Calculated properties

formula; space group; theory; result
KCdAs; P4/nmm; r2SCAN+rVV10; bulk modulus B0 33 GPa
ordered Ba0.75Sr0.1875Ca0.0625; P4/mmm; r2SCAN meta-GGA; "saturation magnetization 0.009 T; spin polarization ratio at the Fermi level 25 %"
Ti5Rh4In; P4/mmm; r2SCAN meta-GGA; "In 5p electron count per atom (filled states) 2.5; occupied In 5p band center relative to the Fermi level -3.22 eV"
Ca2Ag5F12; P-1; r2SCAN meta-GGA; "dE_g/dP -19.5 meV/GPa; theoretical dE_g/d ln V 0.60 eV; theoretical slope of the minimum direct gap vs. ln(V/V0) 0.47 eV; slope of ln(magnetic moment) vs. ln(volume) 0.03; bulk modulus B 30.9 GPa"
Ba4Te3Se; Pmmm; r2SCAN+rVV10; "Se 4p electron count per atom (filled states) 5.5; occupied Se 4p band center relative to the valence band maximum -1.11 eV"
Ca2MgIn6; P-3m1; r2SCAN meta-GGA; "volume-specific absorption cross-section σ_abs/V of a small sphere in H₂O (400–700 nm) 12 μm²/μm³; volume-specific absorption cross-section σ_abs/V of a small sphere in H₂O (700–1350 nm) 3.7 μm²/μm³"
NaTiSbO5; C2/c; r2SCAN meta-GGA; "abs(CQ) for Ti 19.3 MHz; highest ν_NQR(Ti) 3.73 MHz; EFG Vzz (Sb) -4.90 ×10²¹ V/m²; electric field gradient asymmetry η at the antimony nucleus 0.25; abs(CQ) for Sb 64.4 MHz; highest ν_NQR(Sb) 19.1 MHz"
Ni2PdB; Cmcm; r2SCAN meta-GGA; "reflectivity at 450 nm 51 %; reflectivity at 550 nm 61 %; reflectivity at 633 nm 64 %; reflectivity at 650 nm 65 %"
Y8CoAg2; Cm; r2SCAN meta-GGA; net spin moment 0.07 μB/atom
RbPuGeS4; P-1; r2SCAN+rVV10; theoretical band gap 0.81 eV
Mn2SnCl6; P-31m; r2SCAN+U+rVV10; heat of formation -1.45 eV/atom
C10H10CoI; Cmcm; r2SCAN+rVV10; "EFG Vzz (Co) 15.9 ×10²¹ V/m²; electric field gradient asymmetry η at the cobalt nucleus 0.00; abs(CQ) for Co 161 MHz; highest ν_NQR(Co) 34.5 MHz; EFG Vzz (I) 1.12 ×10²¹ V/m²; electric field gradient asymmetry η at the iodine nucleus 0.25"